First-principles data

Task: estimate the r2SCAN meta-GGA result for ZrO2 (space group Pca21) (polar orthorhombic structure, axes b < c < a, in tension along [010], other stresses relaxed).
Answer: min. Zr-O distance at max. stress (neighbors defined at zero strain) 2.12 Å, max. Zr-O interatomic distance at max. stress (zero-strain neighbor list) 2.37 Å, minimum O–O distance at maximum stress among atoms that are neighbors in the unstrained crystal 2.47 Å and max. O-O interatomic distance at max. stress (zero-strain neighbor list) 2.47 Å